DFT results

Formula & Space group & System & Method & Result \\
\hline
Al2Th3 & P4/mbm & under biaxial strain of -1.5% in the (001) plane & PBEsol & volume 26.1 Å³/atom \\
BeMgO2 & P3m1 & ε = +1.5% along [1-100], all other strain components zero & r2SCAN & calculated band gap 5.19 eV \\